Y6Mg6N4Se7Br2F2 (C2/m, monoclinic); DFT (r2SCAN); net spin moment: 0.00 μ_B/atom
cesium lanthanum cadmium telluride CsLaCdTe3 (Cmcm, orthorhombic); DFT (r2SCAN); net spin moment: 0.00 μ_B/atom
Ag2GeO3 (Cmc21, orthorhombic); r2SCAN+rVV10; net spin moment: 0.00 μ_B/atom
Cu6HfWTe4Se4 (F-43m, cubic); DFT (r2SCAN); net spin moment: 0.00 μ_B/atom
potassium silver indium sulfide KAgIn2S4 (I-42m, tetragonal); r2SCAN+rVV10; net spin moment: 0.00 μ_B/atom
Ba2LaIn4B4N4 (P3m1, trigonal); DFT (r2SCAN) (remark: the magnetic order is undecided); net spin moment: 0.06 μ_B/atom
NaRuO4 (I41/a); hybrid DFT (HSE06); net spin moment: 0.00 μ_B/atom
hafnium indium boride HfInB (C2/m, monoclinic); DFT (r2SCAN); net spin moment: 0.00 μ_B/atom
Cs-Ba-Au compound Cs2BaAu4 (Immm, orthorhombic); DFT (r2SCAN); net spin moment: 0.00 μ_B/atom
strontium magnesium selenide Sr2Mg3Se5 (C2/m, monoclinic); r2SCAN+rVV10; net spin moment: 0.00 μ_B/atom
AgTiTa6S14 (P63/m); DFT (r2SCAN); net spin moment: 0.00 μ_B/atom
Ti2CBr2 (R-3m); r2SCAN+rVV10; net spin moment: 0.00 μ_B/atom
SiAs4Te7 (P-3m1, trigonal); r2SCAN+D4; net spin moment: 0.00 μ_B/atom
Ni-Pd-Pt compound NiPd4Pt3 (I4/mmm, tetragonal); DFT (r2SCAN); net spin moment: 0.00 μ_B/atom
copper technetium oxide CuTcO4 (Cmcm, orthorhombic); DFT (r2SCAN); net spin moment: 0.00 μ_B/atom
lithium magnesium gallium telluride LiMg2GaTe4 (I-4, tetragonal); r2SCAN+rVV10; net spin moment: 0.00 μ_B/atom